Q: What does HSE06 give for a (112̄0)-oriented lanthanum ferrite surface (R3̄c) (thickness t = 5.4 Å) (remark: doubtful: it includes the strain energy of another functional's geometry)?
A: The surface energy σ is 0.77 J m-2.

Q: What does r2SCAN give for a neutral vacancy on the fluorine sublattice (VF) in K₄H₃F (Pm3̄m) (pure-element reservoirs, 32-atom supercell)?
A: The ΔEf is 6.36 eV.

Task: estimate the HSE06 result for the (110) surface of RhPtGe (F-43m) (8.1 Å film).
Answer: density of states within about 0.2 eV of the Fermi energy 0.349 states/eV per atom

Task: estimate the WC result for Zr3RhNiAuZn3 (P3).
Answer: density of states within about 0.4 eV of the Fermi energy 0.653 states/eV per atom

Q: What does LAK give for Mo₃B₄ (Immm)?
A: The density of states within about 0.4 eV of the Fermi energy is 0.387 states/eV per atom.

Task: estimate the vdW-DF-C09 result for KV3Sb5 (P6/mmm).
Answer: density of states within about 0.4 eV of the Fermi energy 0.612 states/eV per atom

Task: estimate the WC result for the (11-20) surface of ScSb (P63/mmc) (8.2 Å film).
Answer: workfunction 4.18 eV

Q: What does HISS give for a (110)-oriented CsInBr₃ surface (Fm3̄m) (thickness t = 8.0 Å) (remark: doubtful: it includes the strain energy of another functional's geometry)?
A: The surface energy σ is 0.08 J m-2.

Task: estimate the vdW-DF3-opt1 result for WTaAs₃ (C2/m).
Answer: density of states within about 0.2 eV of the Fermi energy 0.409 states/eV per atom

Task: estimate the r²SCAN+SOC result for Sr₃Au₂Sn₂ (C2/m).
Answer: density of states within about 0.4 eV of the Fermi energy 0.447 states/eV per atom

Task: estimate the GAM result for a (0001)-cut slab of Fe₂Co₂Ge (slab thickness of about 12 Å, indexed in the ordered cell, Fe atoms nearest the surface replaced with Mn).
Answer: workfunction 3.61 eV

Task: estimate the r2SCAN result for CoNi₅Cu₄ (P4/mmm).
Answer: unit-cell parameter a 2.486 Å, cell parameter along the c axis 17.56 Å, volumetric mass density 9.284 g/cc, avg. NN distance rNN 2.471 Å and minimum interatomic distance 2.441 Å

Q: What does WC give for the (010) surface of CoMnS3 (P21/m) (9.8 Å film) (remark: doubtful)?
A: The density of states within about 0.2 eV of the Fermi energy is 0.587 states/eV per atom, the spin polarization P close to the Fermi level is -7.29 % and the highest spin moment of any atom is 2.251 μ_B.

Q: What does rVV10 give for a sheet of Hf3SnS8 (P2/m) (2 layers)?
A: The energy of cleavage is 0.39 J m-2.

Q: What does r²SCAN+rVV10 give for a (110)-oriented RuFeIrSi surface (F4̄3m) (thickness t = 4.2 Å)?
A: The workfunction is 4.89 eV.

Q: What does r2SCAN give for WIr₈ (I4/mmm)?
A: The calculated VBM–CBM gap is 0.00 eV.